{"compound": "Ag2BaIn4Rh", "space_group": "R-3m", "system": "(11-20) facet, 9.2 Å film", "method": "HSE06 hybrid DFT", "density of states within about 0.2 eV of the Fermi level [states/eV per atom]": 0.436}
{"compound": "Ag8AuPt2", "space_group": "C2/m", "method": "PET-OMAD-S (machine-learned potential)", "volume [Å³/atom]": 16.3}